Calculated properties

formula, space group, system, method, remark, result
Mg3 S1 Se2, Cc, "(0 1 0) slab, 12.4 Å film", TASK, -, electron affinity (EA) 1.5 eV
Hf1 Nb3 O8, Pmmm, -, r2SCAN, -, average volume per atom 12 Å³ per atom
Al1 As1 Ga6 P6, R3m, "neutral phosphorus-on-gallium antisite (site 5 of 6), 42-atom cell, from the pure elements", HSE06, doubtful: it includes the strain energy of another functional's geometry, formation energy E_f 3.4 eV
Al4 Co3, R-3m, "(10-11) slab, 10.2 Å film", PBEsol, -, DOS near E_F (about ±0.2 eV) 0.627 states/eV per atom; spin polarization P close to the Fermi level -7.72 %; max. atomic spin moment m_s 0.828 Bohr magnetons
Bi4 Sb2 Se4 Te5, Cm, "isolated sheet, 2 layers", HSEsol, -, calculated smallest direct gap 0.852 eV
ZrNb2Mo2, -, "(001) film, about 9 Å thick (on the ordered crystal's own axes), with Cr for the outermost Mo", r2SCAN, -, DOS near E_F (about ±0.2 eV) 0.901 states/eV per atom; spin polarization P close to the Fermi level -11.50 %; max. atomic spin moment m_s 3.367 Bohr magnetons
CaGeO3 perovskite, Pnma, "V substituting for Ge, 1 in 8", r2SCAN, -, substitutional energy -2.7 eV
Au1 Pd1 Pt1 Ti1, I-4m2, -, PET-OMat-S (machine-learned potential), -, average volume per atom 16 Å³ per atom
La1 Sb6 Y5, C2/m, -, r2SCAN, -, closest atom–atom distance 3.076 angstrom
LiGdO2, Pnma, "(100) surface, 11.3 Å film", HSEsol, -, max. atomic spin moment m_s 6.850 Bohr magnetons
SrSeO3 (strontium selenite), Pnma, "(1 0 0) slab, 6.2 Å film", PBEsol, -, electron affinity (EA) 1.2 eV
Cd2 S2 Te1 Zn1, Imm2, "(0 1 0) slab, 4.2 Å film", HSE12+SOC, -, calculated band-gap energy 2.4 eV
NbPtCu4, F-43m, "neutral Cu vacancy, 24-atom cell", PBEsol, "doubtful: the average over energy may be far from the value at the Fermi level itself, and can even change the other way", DOS near E_F (about ±0.4 eV) 0.465 states/eV per atom
weberite-type Na2Te2O7, -, "silver substitutional on sodium (site 1 of 2), 1 in 8", optB88-vdW, -, net magnetic moment of the simulation cell (spin only) 0.000 Bohr magnetons; max. atomic spin moment m_s 0.000 Bohr magnetons
Fe13 Ga3, Amm2, "cadmium substitutional on gallium (next to 12 Fe and 2 Ga), 1 in 6", r2SCAN+rVV10, -, DOS near E_F (about ±0.4 eV) 0.511 states/eV per atom; spin polarization P close to the Fermi level -38.47 %; net magnetic moment of the simulation cell (spin only) 68.35 Bohr magnetons; max. atomic spin moment m_s 2.817 Bohr magnetons
Fe1 Ni12 Pd2 Pt1, Pmm2, "neutral platinum-on-nickel antisite (site 4 of 8), 32-atom cell", PBEsol, -, DOS near E_F (about ±0.4 eV) 1.397 states/eV per atom; spin polarization P close to the Fermi level -59.39 %; max. atomic spin moment m_s 2.866 Bohr magnetons
Hf1 Mo1 N8 Nb6, Pmm2, -, r2SCAN, -, lattice parameter along the a axis 2.973 angstrom; unit cell dimension b 5.582 angstrom; lattice parameter c 10.30 angstrom
Ba2 F6 Mg1, P-3m1, -, vdW-DF2, -, calculated smallest direct gap 7.718 eV
Cs2Po5, C2/m, "(001) surface, 15.9 Å film", HSEsol, doubtful: it includes the strain energy of another functional's geometry, γ_surf 0.2 J/m2
Ag1 Au8, I4/mmm, "(1 1 0) slab, 6.1 Å film", MS0, -, work function 5.2 eV
AlB2-type ScB2, P6/mmm, "Pb substituting for Sc, 4.17% Pb", r2SCAN-L, -, DOS near E_F (about ±0.4 eV) 0.284 states/eV per atom
Ag1 Ir1 Sc2, Fm-3m, "neutral silver-on-scandium antisite, 32-atom cell", PBEsol, -, DOS near E_F (about ±0.4 eV) 0.594 states/eV per atom
Mo1 Se1 Te1, Imm2, -, r2SCAN+rVV10, -, enthalpy of formation -0.5 eV per atom
Y3AlN, Pm-3m, "Ge substituting for Al, 1 in 7", WC, doubtful: it includes the strain energy of another functional's geometry, substitutional energy -0.6 eV